Computed values

Crystal, Symmetry, Functional, Remark, Formation energy [eV/atom]
tetragonal MgAs2O6, "P42/mnm, tetragonal", DFT (PBEsol), -, -1.6
TaNbC, P3m1, DFT (PBEsol), doubtful: it includes the strain energy of another functional's geometry, -0.6
InAlPAs, R3m, DFT (LDA), doubtful: it includes the strain energy of another functional's geometry, -0.4
WMoO6, Pmc21, rev-vdW-DF2, -, -2.1